Computed values

According to HISS, a neutral Na vacancy (site 1 of 2) in Na2TlSbI6 in R3 (30-atom cell) (remark: doubtful) has a net spin magnetic moment per cell of 0.500 Bohr magnetons and a maximum local spin moment of 0.115 Bohr magnetons.
At the WC level, Fe3PbGe2 in P6/mmm, no. 191 (remark: doubtful: it includes the strain energy of another functional's geometry) shows an energy relative to the composition-weighted average of FeGe and FePb in their P6/mmm forms of 7.297 meV atom⁻¹.
At the DFT (r2SCAN) level, Au substituting for Pd (8-fold site) in BaPd3Ga4 in P4/mmm (16.7% Au) (remark: doubtful: the k-mesh, or the interpolation on it, may be too coarse) shows an a-axis length of 4.402 Å and a c lattice constant of 8.384 Å.
According to hybrid DFT (HSE06), MnPbTeO6 in P312 (remark: not the ground state) has a calculated maximum bandgap in the neighbourhood of the Fermi energy of 2.240 eV, a calculated E_LUMO − E_HOMO of 2.240 eV and a maximum local spin moment of 2.767 Bohr magnetons.